Simulation summary

FePd$_{4}$CoPt$_{3}$ in Cm, monoclinic by r2SCAN (remark: doubtful: it includes the strain energy of another functional's geometry) -> enthalpy of mixing ΔH$_{mix}$ from the C2/m end members FePd$_{4}$Pt$_{4}$ and FePd$_{4}$Co$_{4}$ -15.76 meV per atom
FePd$_{4}$Co$_{3}$Pt in Cm, monoclinic by HISS (remark: doubtful: it includes the strain energy of another functional's geometry) -> enthalpy of mixing ΔH$_{mix}$ from the C2/m end members FePd$_{4}$Pt$_{4}$ and FePd$_{4}$Co$_{4}$ -108.0 meV per atom